Computed values

CaAuAl (Pnma, orthorhombic), (101) facet, terminated by CaAu over Ca by DFT (r2SCAN) -> surface formation energy 0.78 J/m2
Mg$_3$ZnO$_4$ (P-43m, cubic), aluminum atom occupying a zinc lattice site by hybrid DFT (HSE06) (remark: further charges may be stable) -> trap level E$_t$ − E$_v$ (+1/0) 4.33 eV, trap depth E$_c$ − E$_t$ (+1/0) 0.12 eV
SnS (Cmcm), (021) surface, ending in Sn over S by r²SCAN+rVV10 -> mean of the two principal surface stresses (tension positive) 0.1 N/m
AgFeV$_2$O$_7$ (P-1, triclinic), (001) facet, terminated by O over Ag by r²SCAN+U -> m$_{loc}$ of the uppermost Fe sites 3.92 Bohr magnetons
IrSiSe (P2$_1$/c, monoclinic), (001) facet, terminated by Se over Si, from the bulk band edges by hybrid DFT (HSE06) -> ionization potential (IP) 5.73 eV
Sn(SO$_4$)$_2$·2H$_2$O (P2$_1$/c, monoclinic) by hybrid DFT (HSE06) -> theoretical band gap of the monolayer 5.93 eV
ZrSiO$_4$ (I4$_1$/amd, tetragonal), aluminum–hydrogen defect pair (Al$_{Si}$–H$_{i}$) by hybrid DFT (HSE06) -> total spin moment for q = +1 1 Bohr magnetons, total spin moment for q = 0 0 Bohr magnetons, total spin moment for q = -2 0 Bohr magnetons
Cu$_8$O$_7$ (Cm, monoclinic), (001) facet, terminated by O over O and Cu by DFT (r2SCAN) -> E$_{vac}$ − E$_F$ 5.38 eV
ferroelectric orthorhombic HfO$_2$, scandium–scandium defect pair (Sc$_{Hf}$–Sc$_{Hf}$) by hybrid DFT (HSE06) -> metastable trap level E$_t$ − E$_v$ (0/-1) 1.58 eV, metastable trap depth E$_c$ − E$_t$ (0/-1) 4.50 eV, metastable trap level E$_t$ − E$_v$ (-1/-2) 1.06 eV, metastable trap depth E$_c$ − E$_t$ (-1/-2) 5.03 eV
beta-K$_2$CO$_3$, interstitial potassium by DD-RSH-CAM (remark: further charges may be stable) -> trap level E$_t$ − E$_v$ (+1/0) 7.57 eV, trap depth E$_c$ − E$_t$ (+1/0) 1.42 eV
MoS1.257Se0.743 (R3m), random alloy by hybrid DFT (HSE06) -> theoretical energy gap including spin-orbit interaction 1.44 eV, theoretical direct band gap 2.04 eV, theoretical bowing constant of the band gap -0.02 eV
KErTe$_2$ (R-3m, rhombohedral), (10-14) facet, terminated by Te over KEr by r²SCAN+rVV10 -> surface formation energy 0.41 J/m2
Ca$_4$N$_2$S (Cmcm, orthorhombic), (130) facet, terminated by CaS over 2 Ca by DFT (r2SCAN) -> theoretical band gap energy at the crystal face 1.37 eV
CaZnOS (P63mc), V on Zn's site by r²SCAN with HSE06 band edges (remark: further charges may be stable) -> trap level E$_t$ − E$_v$ (0/-2) 3.94 eV, trap depth E$_c$ − E$_t$ (0/-2) 0.10 eV
La$_2$MgZnSe$_5$ (Cmc2$_1$, orthorhombic), (100) facet, terminated by La$_2$MgZnSe$_5$ over La$_2$MgZnSe$_5$, from the bulk band edges by DFT (r2SCAN) -> ionization potential (IP) 4.72 eV
ZrSe$_3$ (P2$_1$/m, monoclinic), neutral vacant zirconium site, μ_Zr at the Zr-rich limit by r²SCAN+rVV10 -> E$_{form}$ 7.09 eV
Sr$_2$PdCuGa$_4$ (Amm2, orthorhombic), (100) facet, terminated by Ga over SrCu and, on the other side, terminated by Ga over SrPd by DFT (r2SCAN) -> mean surface energy γ 0.97 J/m2, mean tensile surface stress τ (in-plane average) -0.3 N/m
orthorhombic La$_2$TiO$_5$, interstitial titanium by r²SCAN with HSE06 band edges (remark: further charges may be stable) -> FWHM at 300 K of the luminescence from hole capture by a centre of charge +3 0.69 eV
low cordierite Mg$_2$Al$_4$Si$_5$O$_{18}$, magnesium on the aluminum site, Wyckoff site 8k, x = 0.25, y = 0.25, z = 0.25 by r²SCAN with HSE06 band edges (remark: further charges may be stable) -> zero-phonon energy for electron capture at a centre of charge 0 4.60 eV, d$_{FC}$ (electron capture, initial charge state 0) 1.45 eV, avg. phonon energy (e⁻ capture at q = 0) 83 meV, S (Huang–Rhys, lower bound) for e⁻ capture at q = 0 17.5, classical ΔE$_b$ for nonradiative electron capture at charge 0 1.72 eV, luminescence band maximum for radiative capture of an electron by the defect with charge 0 3.15 eV
CaIn$_2$S$_4$ (Cccm, orthorhombic), nitrogen atom occupying a sulfur lattice site, crystallographic site 8l, frac. coords. 0.21 0.93 0, growth regime where the defect forms most easily by r²SCAN with HSE06 band edges (remark: further charges may be stable) -> defect formation energy E^f for a mid-gap Fermi level 3.07 eV
aragonite-type SrCO$_3$, (001) facet, terminated by SrO over 2 O, from the bulk band edges by hybrid DFT (HSE06) -> E$_{vac}$ − E$_{CBM}$ -0.63 eV
WFe$_2$P$_{12}$ (Pbcn, orthorhombic), isolated Zr solute atom by DFT (r2SCAN) (remark: it replaces W) -> heat of solution ΔH$_{sol}$ at the solubility limit 0.70 eV, relaxation volume ΔV$_{rel}$ 14.9 Å³ per solute atom
BaSrCu$_2$Se$_2$F$_2$ (P4mm, tetragonal), bromine atom occupying a selenium lattice site, Wyckoff 1a (0, 0, 0.5), at the chemical potential limit that most favors the defect by r²SCAN with HSE06 band edges -> E$_f$(q = +1, E$_F$ = E$_{VBM}$) 0.55 eV, E$_f$(q = -1, E$_F$ = E$_{VBM}$) 4.73 eV
SrSnS$_3$ (Pnma, orthorhombic), lanthanum atom occupying a strontium lattice site, in the growth limit that most favours this defect by r²SCAN with HSE06 band edges -> defect formation energy E^f for a mid-gap Fermi level -0.26 eV